Calculations on tin in the (001) face of silicon at +1 percent strain with the hydrogen chemical potential set to Δμ = −0.38 eV with r2SCAN yield a surface energy of 0.709 J/m², a distance to a phase boundary of 0.20 eV and a segregation energy of -0.146 eV.